## LiSnRuO4 (lithium tin ruthenium oxide) (Imma, #74)
r²SCAN results
net spin moment: 0.04 μ_B/atom

## C5H9Cl5MoNO2 (P2_1, #4)
r2SCAN+rVV10 results
net spin moment: 0.04 μ_B/atom

## YbPuRu2 (R-3m)
r²SCAN results
net spin moment: 0.80 μ_B/atom

## Ba5Sr2Au2 (P-3m1)
r²SCAN results
net spin moment: 0.00 μ_B/atom

## Ti-V-Mn compound TiV3Mn4 (Pmmm, #47)
r²SCAN results
net spin moment: 0.18 μ_B/atom

## ZrTaCo2 (Amm2)
r²SCAN results
net spin moment: 0.02 μ_B/atom

## Sr-Zn-Ga compound Sr2Zn2Ga (C2/m, #12)
r²SCAN results
net spin moment: 0.04 μ_B/atom

## EuGaSnH (europium gallium tin hydride) (P3m1, #156)
r²SCAN results
net spin moment: 1.75 μ_B/atom